Formula  Symmetry  System  Functional  Remark  Workfunction [eV]
Ru2Co  P-3m1  (0001) surface, 12.6 Å film  LDA  doubtful  5.6
nickel gallium germanide Ni2GaGe2  #59  (010) face, t_film = 8.2 Å  PBEsol  -  4.7
ZrNb2CN2  P-3m1  (10-10) surface, 10.9 Å film  optB88-vdW  -  4.3
calcium rhodium antimonide CaRhSb2  #129  (100) face, t_film = 10.8 Å  HSE12  doubtful  4.1
W5Ir4Ni  P4/mmm  (101) surface, 10.8 Å film  r²SCAN  -  4.5
TaSi2C3  #156  (11-20) face, t_film = 7.0 Å  PBEsol  -  4.3
Sr-Mg-Ag compound Sr4Mg3Ag  #123  (110) face, t_film = 8.6 Å  r²SCAN  -  2.8
hafnium titanium nitride Hf2TiN  #71  (010) face, t_film = 8.1 Å  vdW-DF2  -  3.1